DFT results

Na2Au2Ba2Te3Se [P1] by DFT-HSE06 (remark: doubtful: it includes the strain energy of another functional's geometry) -> ΔE<sub>mix</sub> vs. P2/c NaAuBaSe<sub>2</sub> and P2/c NaAuBaTe<sub>2</sub> 4.727 meV atom⁻¹